First-principles data

MoOF4···SiF(OH)(OSiH3)2 precursor complex for gas-phase conversion to MoO(OSiF(OSiH3)2)F3 and HF, singlet; second reactant: a molecular model of a silanol beside a fluoride; surface modeled: silica by PBE0-D3(BJ)//ωB97X-D3(BJ) (remark: not checked against measurements) -> H(298 K) − ΣH(free reactants, 298 K) -64.3 kJ mol⁻¹
product complex (PC) for the ligand exchange WCl5(g) + Zn(C2H5)2(g) → W(C2H5)Cl4(g) + Zn(C2H5)Cl(g), spin doublet by ωB97M-V//ωB97X-D3(BJ) (ωB97X-V for some structures) (remark: not checked against measurements; strong spin-orbit coupling is left out) -> H(298 K) − ΣH(free reactants, 298 K) -159.7 kJ mol⁻¹
reactant complex of the gas-phase abstraction Ru(cymene)(chd) + H → Ru(cyclo[C(C(CH3)2)CHCHC(CH3)CHCH])(chd) + H2, doublet; chd: 1,3-cyclohexadiene, cymene: p-cymene by PBE0-D3(BJ)//ωB97X-D3(BJ) (remark: not checked against measurements) -> H(298 K) − ΣH(free reactants, 298 K) -78.4 kJ mol⁻¹
reactant complex of the gas-phase oxidative addition Rh(C2H4)Cp + SiH2Cl2 → RhH(SiHCl2)(C2H4)Cp, multiplicity: singlet by PBE0-D3(BJ)//ωB97X-D3(BJ) (remark: not checked against measurements) -> H(298 K) − ΣH(free reactants, 298 K) -69.3 kJ mol⁻¹
intermediate of the gas-phase ligand exchange Rh(C2H4)2Cp + AlCl3 → Rh(C2H4)2Cl + AlCpCl2, spin singlet, original and newly formed bonds coexisting by ωB97M-V//ωB97X-D3(BJ) (remark: not checked against measurements) -> H(298 K) − ΣH(free reactants, 298 K) -22.0 kJ mol⁻¹
reactant complex for Al(CH3)3 + Si(OH)(OSiH3)3 → Al(OSi(OSiH3)3)(CH3)2 + CH4 in the gas phase, singlet; second reactant: a molecular model of a lone silanol; surface modeled: silica by PW6B95-D3(BJ)//ωB97X-D3(BJ) (remark: not checked against measurements) -> H(298 K) − ΣH(free reactants, 298 K) -77.2 kJ mol⁻¹
reactant complex of the gas-phase reaction Al(CH3CH(CH3)O)(CH3)2 + SiF(OH)(OSiH3)2 → Al(OSiF(OSiH3)2)(CH3CH(CH3)O)(CH3) + CH4, singlet; second reactant: a molecular model of a silanol beside a fluoride; surface modeled: silica by PBE0-D3(BJ)//ωB97X-D3(BJ) (remark: not checked against measurements) -> H(298 K) − ΣH(free reactants, 298 K) -88.4 kJ mol⁻¹
reactant complex (RC) for WCl5 + SiH(NH2)3 → WHCl4 + SiCl(NH2)3 in the gas phase, doublet; second reactant: a molecular model of a hydride on nitride; surface modeled: silicon nitride by PW6B95-D3(BJ)//ωB97X-D3(BJ) (remark: not checked against measurements; strong spin-orbit coupling is left out) -> H(298 K) − ΣH(free reactants, 298 K) -117.3 kJ mol⁻¹
product complex (PC) for the ligand exchange AlF3(g) + Al(CH3)2Cl(g) → AlClF2(g) + Al(CH3)2F(g), multiplicity: singlet by PW6B95-D3(BJ)//ωB97X-D3(BJ) (remark: not checked against measurements) -> H(298 K) − ΣH(free reactants, 298 K) -200.2 kJ mol⁻¹
intermediate of the gas-phase silylation RhCp(CO)2 + SiH4 → Rh(SiH3)(CO)2 + CpH, S = 0, its only reacting bonds being the original Rh–C and the newly formed Rh–Si by ωB97M-V//ωB97X-D3(BJ) (remark: not checked against measurements) -> H(298 K) − ΣH(free reactants, 298 K) 69.6 kJ mol⁻¹
intermediate of the gas-phase ligand exchange ScCp3 + AlH3 → ScHCp2 + AlH2Cp, spin singlet, original and newly formed bonds coexisting by ωB97M-V//ωB97X-D3(BJ) (remark: not checked against measurements) -> H(298 K) − ΣH(free reactants, 298 K) -119.5 kJ mol⁻¹
product complex of the gas-phase reaction Hf(N(CH3)2)3Cp + SiH3NHSiH3 → Hf(N(SiH3)2)(N(CH3)2)2Cp + HN(CH3)2, singlet; second reactant: a molecular model of an imide bridge; surface modeled: silicon nitride by r2SCAN-D4//ωB97X-D3(BJ) (remark: not checked against measurements) -> H(298 K) − ΣH(free reactants, 298 K) -58.9 kJ mol⁻¹
reactant complex of the gas-phase reaction MoO2Br2 + Si(O)(OSiH3)2 → MoO2(OSiBr(OSiH3)2)Br, singlet; second reactant: a molecular model of a silanone, which is an Si=O; surface modeled: silica by r2SCAN-D4//ωB97X-D3(BJ) (remark: not checked against measurements) -> H(298 K) − ΣH(free reactants, 298 K) -44.7 kJ mol⁻¹
precomplex for the vapor-phase addition of MoF6 to cyclic NHSiH2NHSiH2 forming Mo(NHSiH2NHSiH2F)F5, singlet; second reactant: a molecular model of a silazane ring of two Si; surface modeled: silicon nitride by PW6B95-D3(BJ)//ωB97X-D3(BJ) (remark: not checked against measurements; a structure keeps a stray imaginary mode) -> H(298 K) − ΣH(free reactants, 298 K) -39.1 kJ mol⁻¹
intermediate in the gas-phase formation of WO(CH3)Cl3 and Al(CH3)2Cl from WOCl4 and Al(CH3)3 via ligand exchange, spin singlet, original and newly formed bonds coexisting by ωB97M-V//ωB97X-D3(BJ) (remark: not checked against measurements) -> H(298 K) − ΣH(free reactants, 298 K) -42.8 kJ mol⁻¹
product complex (PC) for the ligand exchange Zn(CH3)2(g) + AlH3(g) → ZnH(CH3)(g) + AlH2(CH3)(g), multiplicity: singlet by PBE0-D3(BJ)//ωB97X-D3(BJ) (remark: not checked against measurements) -> H(298 K) − ΣH(free reactants, 298 K) -122.6 kJ mol⁻¹
the reactant complex of the gas-phase abstraction NbBr5 + CH3 → NbBr4 + CH3Br, doublet by PW6B95-D3(BJ)//ωB97X-D3(BJ) (remark: not checked against measurements) -> H(298 K) − ΣH(free reactants, 298 K) -27.6 kJ mol⁻¹
association complex formed by WF6 and AlH(CH3)2 in the gas phase before they exchange ligands to yield WHF5 and Al(CH3)2F, multiplicity: singlet by PW6B95-D3(BJ)//ωB97X-D3(BJ) (remark: not checked against measurements) -> H(298 K) − ΣH(free reactants, 298 K) -18.4 kJ mol⁻¹
precursor complex for the gas-phase PtCl2(CO)2 + SiF2 → Pt(SiClF2)Cl(CO)2 insertion, multiplicity: singlet by PW6B95-D3(BJ)//ωB97X-D3(BJ) (remark: not checked against measurements) -> H(298 K) − ΣH(free reactants, 298 K) -30.6 kJ mol⁻¹
post-reactive complex in the gas-phase reaction of HfF4 with HCl to give HfClF3 and HF, multiplicity: singlet by PBE0-D3(BJ)//ωB97X-D3(BJ) (remark: not checked against measurements) -> H(298 K) − ΣH(free reactants, 298 K) -15.4 kJ mol⁻¹
product complex of the gas-phase reaction Hf(CH3)2Cp2 + SiCl(OSiH3)3 → Hf(CH3)Cp2Cl + Si(CH3)(OSiH3)3, singlet; second reactant: a molecular model of a chloride; surface modeled: silica by r2SCAN-D4//ωB97X-D3(BJ) (remark: not checked against measurements) -> H(298 K) − ΣH(free reactants, 298 K) -136.0 kJ mol⁻¹
reactant complex of the gas-phase reaction Ru(C2H5)Cp(CO) + SiH3OH → RuH(OSiH3)(C2H5)Cp(CO), singlet; second reactant: a molecular model of a lone silanol, in its smallest model; surface modeled: silica by PW6B95-D3(BJ)//ωB97X-D3(BJ) (remark: not checked against measurements) -> H(298 K) − ΣH(free reactants, 298 K) -29.3 kJ mol⁻¹
the reactant complex of the gas-phase reaction Si(OCH3)3(CH2CH2CH3) + Si(O)(OSiH3)3 → Si(OCH3)3(CHCH2CH3) + Si(OH)(OSiH3)3, doublet; second reactant: a molecular model of a non-bridging oxygen, which is an Si-O radical; surface modeled: silica by r2SCAN-D4//ωB97X-D3(BJ) (remark: not checked against measurements) -> H(298 K) − ΣH(free reactants, 298 K) -51.0 kJ mol⁻¹
an intermediate of the gas-phase ligand exchange RhF6 + AlCl3 → RhClF5 + AlCl2F, quartet, whose only reacting bonds are the old Rh-F and the new Al-F by ωB97M-V//ωB97X-D3(BJ) (remark: not checked against measurements) -> H(298 K) − ΣH(free reactants, 298 K) -254.1 kJ mol⁻¹
exit-channel complex of the gas-phase MoOCl4 + CH3 → MoOCl3 + CH3Cl abstraction, spin doublet by PBE0-D3(BJ)//ωB97X-D3(BJ) (remark: not checked against measurements) -> H(298 K) − ΣH(free reactants, 298 K) -195.5 kJ mol⁻¹
entrance-channel complex of the gas-phase NbF5 + H → NbF4 + HF abstraction, spin doublet by ωB97M-V//ωB97X-D3(BJ) (remark: not checked against measurements) -> H(298 K) − ΣH(free reactants, 298 K) 1.2 kJ mol⁻¹
reactant complex of the gas-phase protolysis MoH2Cp2 + HCl → MoHCp2Cl + H2, multiplicity: singlet by PBE0-D3(BJ)//ωB97X-D3(BJ) (remark: not checked against measurements) -> H(298 K) − ΣH(free reactants, 298 K) -38.1 kJ mol⁻¹
entrance-channel complex of the gas-phase Co(CO)3 + N2H4 → Co(NH2)2(CO)3 oxidative addition, spin doublet by ωB97M-V//ωB97X-D3(BJ) (remark: not checked against measurements) -> H(298 K) − ΣH(free reactants, 298 K) -67.3 kJ mol⁻¹
initial complex formed between NiCl2 and CH3OH in the gas phase before protolytic cleavage to Ni(CH3O)Cl and HCl, triplet multiplicity by PBE0-D3(BJ)//ωB97X-D3(BJ) (remark: not checked against measurements) -> H(298 K) − ΣH(free reactants, 298 K) -90.4 kJ mol⁻¹
reactant complex (RC) for HfI4 + Si(NH2)3 → HfI3 + SiI(NH2)3 in the gas phase, doublet; second reactant: a molecular model of a K centre, which is a threefold Si with an unpaired electron; surface modeled: silicon nitride by PW6B95-D3(BJ)//ωB97X-D3(BJ) (remark: not checked against measurements; strong spin-orbit coupling is left out) -> H(298 K) − ΣH(free reactants, 298 K) -154.9 kJ mol⁻¹
intermediate in the gas-phase formation of MoH(O)2F and AlH2F from MoO2F2 and AlH3 via ligand exchange, singlet, whose only reacting bonds are the old Mo-F and the new Mo-H, off the path by ωB97M-V//ωB97X-D3(BJ) (remark: not checked against measurements) -> H(298 K) − ΣH(free reactants, 298 K) -111.5 kJ mol⁻¹
reactant complex for the gas-phase reaction of MoOF4 with Si(OH)2(OSiH3)2 to form Mo(OSi(OH)(OSiH3)2)(OH)F4, singlet; second reactant: a molecular model of a geminal silanol; surface modeled: silica by PW6B95-D3(BJ)//ωB97X-D3(BJ) (remark: not checked against measurements) -> H(298 K) − ΣH(free reactants, 298 K) -38.0 kJ mol⁻¹